Computed values

At the LAK level, HfCuSi2 (P4/nmm, tetragonal) (DFT-r2SCAN optimised crystal structure) shows a Fermi velocity averaged over the Fermi surface of 6.44 ×10⁵ m/s.